Calculated properties

r²SCAN+rVV10 gives Sb2B4O5F8 (space group P1) a volume per atom of 12.3 Å^3/atom.
r²SCAN+rVV10 predicts that monoclinic Rh1 S3 V1 (space group P2/m) has a volume per atom of 16.8 Å^3/atom.